Calculated properties

BEEF-vdW on rescaled rev-vdW-DF2 geometries predicts that a single Si antisite atom on the Mo sublattice, 2.4 Å beneath the Si-terminated (110) surface of Mo3Si (remark: the same calculation in rev-vdW-DF2 missed its lab check on pure metals) has a Si-for-Mo substitution energy vs. solid silicon and molybdenum of 0.94 eV and a segregation energy relative to the equivalent site 4.1 Å below the surface (negative if this site is favored) of -0.10 eV.
RPBE on rescaled rev-vdW-DF2 geometries predicts that Pt_Mo in the outermost atomic layer of Mo(110) (remark: the same calculation in rev-vdW-DF2 missed its lab check on pure metals) has a Pt-for-Mo substitution energy vs. solid platinum and molybdenum of -0.97 eV and a segregation energy relative to the equivalent site 4.4 Å below the surface (negative if this site is favored) of -1.31 eV.
BEEF-vdW on rescaled rev-vdW-DF2 geometries predicts that C in place of one Ti atom 2.8 Å below the Si/Ti-terminated C54-TiSi2(131) surface (axes a < b < c, C relaxes off the site) (remark: the same calculation in rev-vdW-DF2 missed its lab check on pure metals; metastable, as a structure with a displaced host atom lies over 1 eV lower) has an E_sub (C from CH4(g) − 2 H2(g), Ti to Ti(s)) of 6.17 eV and a segregation energy relative to the equivalent site 4.6 Å below the surface (negative if this site is favored) of -0.21 eV.
r²SCAN+rVV10 on rescaled rev-vdW-DF2 geometries predicts that In in place of one Si atom 0.5 Å below the Si-terminated tetragonal MoSi2(112) surface (remark: the same calculation in rev-vdW-DF2 missed its lab check on pure metals) has a formation energy of substitutional In at the Si site relative to InH3(g) − 3/2 H2(g) and Si(s) of -1.82 eV and a segregation energy relative to the equivalent site 4.4 Å below the surface (negative if this site is favored) of -1.96 eV.
BEEF-vdW on rescaled rev-vdW-DF2 geometries gives F in place of one Si atom 0.4 Å below the Sc-terminated ScSi(010) surface (axes c < a < b, F relaxes off the site) (remark: the same calculation in rev-vdW-DF2 missed its lab check on pure metals; run without spin, though it may be magnetic) a substitutional formation energy E_f (μ_F from gaseous HF minus 1/2 H2, μ_Si from bulk solid Si) of -0.92 eV and a segregation energy relative to the equivalent site 5.4 Å below the surface (negative if this site is favored) of -1.24 eV.
BEEF-vdW on rescaled rev-vdW-DF2 geometries gives Ru(0001) with one Ru atom 4.2 Å below the surface replaced by Cl (remark: the same calculation in rev-vdW-DF2 missed its lab check on pure metals) a substitutional formation energy E_f (μ_Cl from gaseous HCl minus 1/2 H2, μ_Ru from bulk solid Ru) of 4.45 eV.
RPBE on r²SCAN geometries gives substitutional Cu on the Nb site in amorphous NbN (arithmetic mean over sites) (remark: not checked against measurements; a learned potential made the glass) a site-substitution energy against elemental bulk Cu and Nb of 2.19 eV.
rev-vdW-DF2 predicts that the Cu_Al defect 2.7 Å beneath the Al-terminated (110) surface of γ-TiAl (indexed on the four-atom unit cell) (remark: this method missed its lab check on pure metals) has a Cu-for-Al substitution energy vs. solid copper and aluminum of 0.65 eV and a segregation energy relative to the equivalent site 5.5 Å below the surface (negative if this site is favored) of -0.04 eV.